Computed values

crystal  symmetry  case  method  distance from the dislocation core center to the most stable site, q = +1 [Å]
InP (indium monophosphide)  F-43m  P vacancy at the P core of the perfect 60° dislocation, Burgers vector 1/2⟨110⟩, line along ⟨110⟩, glide plane (111), core structure: glide set, with a 5/7 ring and a single period, one defect per 16.7 Å of line  DFT (r2SCAN)  1.0